Computed values

Formula; Space group; Method; ΔEf [eV per atom]
GeSi5; I-4m2; LAK; 0.0